DFT results

Task: estimate the r²SCAN result for AlPd<sub>2</sub> (space group I4/mmm) (lattice fixed to that of AlAu<sub>2</sub>).
Answer: lowest optical phonon at the zone centre (negative if imaginary) 89.10 cm⁻¹

Task: estimate the AM05 result for ordered V<sub>3</sub>Sn<sub>0.5</sub>Ge<sub>0.5</sub> (space group Pm-3).
Answer: density of states within about 0.4 eV of the Fermi level 1.300 states/eV per atom and energy of mixing from V3Sn and V3Ge in the Pm-3n structure 15.35 meV/atom

Q: What does LDA give for AsGaIn<sub>2</sub>P<sub>2</sub> (space group I-4m2)?
A: The volume is 23.8 Å³/atom.

Task: estimate the HSE06 result for HfScB4 (space group P6/mmm) (1 + 1 superlattice).
Answer: density of states within about 0.4 eV of the Fermi level 0.180 states/eV per atom

Q: What does rVV10 give for 2H-TaSe2 (space group P63/mmc) (+1.6% uniaxial strain along [1-100])?
A: The lowest optical phonon at the zone centre (negative if imaginary) is 15.07 cm⁻¹.

Task: estimate the PET-OMat-S (machine-learned potential) result for CdCu<sub>2</sub>SSeSiTe<sub>2</sub> (space group Cm).
Answer: shear modulus (Hill average) 21.57 GPa, Young's modulus (Hill average) 57.09 GPa, highest zone-centre vibration of the computed cell 414.6 cm⁻¹, energy of mixing from Cu2CdSiSTe3 and Cu2CdSiSSe3 in the Cm structure 15.82 meV/atom, Poisson's ratio (Hill average) 0.323 and longitudinal speed of sound in a polycrystal 3.945 km/s

Task: estimate the HSE06 result for CaIn2O4 (space group Cmcm) (on the lattice of CaSc2O4).
Answer: computed smallest direct gap 3.829 eV
When unstrained CaIn2O4 (Pnma) is measured, the band gap is 3.2 eV (powder, approximate, RuO2-loaded photocatalyst).

Q: What does r2SCAN+D3(BJ) give for Cs<sub>2</sub>HgNa<sub>2</sub>Sb<sub>2</sub> (space group R-3m)?
A: The energy of formation is -0.46 eV/atom.

Q: What does r²SCAN give for ScSe (space group P6<sub>3</sub>/mmc) (remark: without LO-TO splitting)?
A: The top optical phonon is 251 cm-1.

Q: What does PBEsol give for SiTiV (space group I4/mmm)?
A: The Poisson's ratio (Hill average) is 0.334.

Task: estimate the LDA result for CdCu<sub>2</sub>SeSiTe<sub>3</sub> (space group Cm).
Answer: energy of formation -0.17 eV/atom

Task: estimate the LDA (VWN) result for IrMo<sub>2</sub> (space group I4/mmm).
Answer: density of states within about 0.2 eV of the Fermi level 0.582 states/eV per atom and mean Fermi velocity 5.402 10⁵ m/s